First-principles data

substitutional F at the O site in amorphous InGaZnO4 quenched at 270 K/ps, original O-site coordination: 1 Ga + 2 In at 1.82, 2.13 and 2.18 Å, respectively
functional: DD-PBE0
remark: a learned potential made the glass; not checked against measurements; one site in one model
Fermi level, counted upwards from the conduction band minimum, at which the ion takes two electrons and parts into a neutral O vacancy and a distant ion (charge +1): 0.04 eV

Cl on O's site in amorphous In-Ga oxide (In:Ga = 3:1), at an O site originally bonded to In at 2.06 Å, In at 2.07 Å, In at 2.10 Å
functional: DD-PBE0
remark: a learned potential made the glass; not checked against measurements; one site in one model
Fermi level, counted upwards from the conduction band minimum, at which the ion takes two electrons and parts into a neutral O vacancy and a distant ion (charge +1): 0.81 eV

F on O's site in amorphous In-Ga-Zn oxide (In:Ga:Zn = 2:1:1), at an O site originally bonded to In at 2.10 Å, In at 2.17 Å, In at 2.19 Å, In at 2.38 Å
functional: r2SCAN
remark: a learned potential made the glass; not checked against measurements; one site in one model
Fermi level, counted upwards from the conduction band minimum, at which the ion takes two electrons and parts into a neutral O vacancy and a distant ion (charge +1): 0.76 eV